First-principles data

According to r2SCAN, an O atom (bonded to 2 In and 2 Zn at 2.01 to 2.13 Å) in indium zinc oxide (amorphous, 1 In per 3 Zn) (defect-free, quenched sample 3) (remark: such values missed their lab check; a learned potential made the glass) has a ¹⁷O quadrupolar coupling constant C_Q of 2.94 MHz and a quadrupolar asymmetry parameter ηQ of 0.72.